Computed values

compound; space group; case; method; min. optical phonon freq. at Γ (imag. as negative) [cm-1]
SrY2SnO6; R32; -; DFT-PBE; -166.4
beta-trisilicon tetranitride; -; uniaxial strain ε = -1% along [1-100]; DFT-PBE; 173.2